Pt4In, (100) film, about 9 Å thick ({310} on the underlying cubic axes), with Ni for the outermost Pt by r2SCAN => magnetic moment 0.23 μB/atom
iron cobalt silicide (FeCoSi) [Pnma, orthorhombic] by HSE06 => magnetic moment 1.26 μB/atom
manganese iridium nitride (Mn2IrN) [P-6m2, hexagonal], (11-20) slab, 6.6 Å thick film by HSE06 => magnetic moment 2.20 μB/atom
PdNiCu2 [R-3m], (10-10) surface, 4.5 Å film by WC => magnetic moment 0.14 μB/atom